Calculated properties

At the HSE06 level, an interstitial nitrogen atom in baddeleyite-type hafnium oxide (charge +2, spin 1/2, about C1 symmetry, nucleus: Hf with 7 O at 2.02 to 2.24 Å and 1 N at 2.59 Å, 2.59 Å from the atom with the most spin) (remark: the isotropic part lacks core polarization) shows a principal ¹⁷⁷Hf hyperfine value (smallest in size) of 10.1 MHz, a principal ¹⁷⁷Hf hyperfine value (middle in size) of 10.9 MHz and a principal ¹⁷⁷Hf hyperfine value (largest in size) of 13.0 MHz.